[a mean-field microkinetic model on r²SCAN+rVV10//rev-vdW-DF2 (worse than guessing on published processes)] thermal ALD of TiSi2 on Si/Ti-terminated C54-TiSi2(131) (axes a < b < c) from Ti(N(CH3)2)4, then SiCl4, then H2, doses: 10 Pa for 2 s then 100 Pa for 10 s then 100 Pa for 10 s, with 5 s purges (remark: this model missed its lab check; the model has no sink for the precursor's carbon, so any that stays limits growth; saturation is unsure, as dense layers rebuild the surface; no growth of TiSi2, with solid TiN favoured; that may be false, as this functional puts deposition too far uphill; not yet steady): net Si growth per cycle (300 °C) = 0.062 atoms/nm², net Ti growth per cycle (300 °C) = 0.030 atoms/nm²